First-principles data

* chalcopyrite ZnSnN₂: r²SCAN+rVV10 bulk modulus B 156 GPa
* OsSbTe (space group P2₁/c): r²SCAN+rVV10 bulk modulus B 137 GPa
* Nb5Ga3 (space group I4/mcm): GGA-PBEsol bulk modulus B 180 GPa
* TiTa2Mn (space group F-43m): r²SCAN bulk modulus B 135 GPa